First-principles data

According to r²SCAN, Ga2Al2AsSb3 in No. 160 (-2.25% strain along the [0001] axis, no transverse cell relaxation) has a hole eff. mass (directional harmonic avg.) of 0.146 m_0.

At the PBE+D3(BJ) level, GeSi3C3Sn in No. 8 shows a density of electronic states g(E) within roughly 0.2 eV on either side of the Fermi level of 0.100 states/eV per atom.

At the PET-MAD-S 1.6 (machine-learned potential) level, Ge3Si in No. 160 shows an E_f of 0.00 eV atom⁻¹.

When LaAl2 (Fd-3m) is measured, a = 8.13 Å (MgCu2 type) and the density is 4.74 g/cm³ (X-ray density). According to GGA-PBEsol, cubic Laves phase LaAl2 in Fd-3m has a lattice parameter a of 8.062 angstrom, a ρ of 4.889 g/cm3, a mean nearest-neighbor separation of 3.014 angstrom, a min. La–1NN distance of 3.342 angstrom and a maximum distance from La to its first-shell neighbors of 3.491 angstrom.

According to MACE-MPA-0 (machine-learned potential), GeSi3O8 in No. 71 (+1.5% isotropic strain within the (001) plane) has a strain energy of 8.785 meV atom⁻¹ and an average in-plane stress (σ_xx + σ_yy)/2 (tensile > 0) of 10.71 GPa.

According to PBE+D3(BJ), SrSnS3 in Pnma (+3% uniaxial strain along [100]) has an average electron effective mass of 0.51 m_0.

According to r²SCAN, Ti3Pt2NiGe3 in No. 119 has an average volume per atom of 16.7 Å^3/atom.

According to LDA, Sn2SSe2Te in No. 156 (remark: doubtful: it includes the strain energy of another functional's geometry) has an E_f of -0.10 eV atom⁻¹.

At the MACE-MPA-0 (machine-learned potential) level, HfZrGe2O8 in No. 6 shows an E_f of -2.62 eV atom⁻¹.

According to GGA-PBE, CSi2O6 in No. 21 has a calculated band gap of 5.89 eV.

According to r²SCAN, WSeO6 in Pmm2 (remark: doubtful: it includes the strain energy of another functional's geometry) has an E_f of -1.11 eV atom⁻¹.

As measured, Sn (α, Fd-3m) at ambient pressure has a band gap of 0.0 eV (300 K). At the SCAN level, simple cubic tin (under 2 GPa) shows a calculated band gap of 0.00 eV.